DFT results

- Co₅Pd₂ in C2/m, monoclinic: PBEsol N(E) within ~0.2 eV of E_F 0.965 states/eV per atom, spin polarization P close to the Fermi level -73.03 %, highest spin moment of any atom 1.800 μB
- Mg₃Pd₄Al in I4/mmm, tetragonal: LDA N(E) within ~0.2 eV of E_F 0.396 states/eV per atom
- CrRu in Pm3̄m, cubic: BEEF-vdW N(E) within ~0.2 eV of E_F 1.576 states/eV per atom, Fermi velocity averaged over the Fermi surface 2.585 10⁵ m/s, spin polarization P close to the Fermi level 82.54 %, shear modulus (VRH average) 53.86 GPa, Hill Young's modulus E_H 149.1 GPa, C11 229.6 GPa
- Ta2GaC MAX phase in P63/mmc, -2% biaxial strain in the (0001) plane: BLYP N(E) within ~0.2 eV of E_F 0.413 states/eV per atom, E_strained − E_unstrained 9.258 meV per atom, average in-plane stress (tensile positive) -5.223 GPa
- V₅Pd₂ in I4/mmm, tetragonal, keeping the Ta₅Pd₂ lattice: r2SCAN N(E) within ~0.2 eV of E_F 1.211 states/eV per atom
- ThSi2-type YSi₂, biaxially strained by +1% in the (110) plane: HSE06 N(E) within ~0.2 eV of E_F 0.262 states/eV per atom, E_strained − E_unstrained 2.142 meV per atom, average in-plane stress (tensile positive) 1.885 GPa
- Y₄AlSb₅ in I4/m, tetragonal: mBEEF N(E) within ~0.2 eV of E_F 0.270 states/eV per atom
- CrS in P6₃/mmc, hexagonal: PBEsol (remark: not the ground state) N(E) within ~0.2 eV of E_F 0.740 states/eV per atom, spin polarization P close to the Fermi level -0.04 %, shear modulus (VRH average) 76.48 GPa, Hill Young's modulus E_H 179.9 GPa, C11 152.7 GPa, C12 34.16 GPa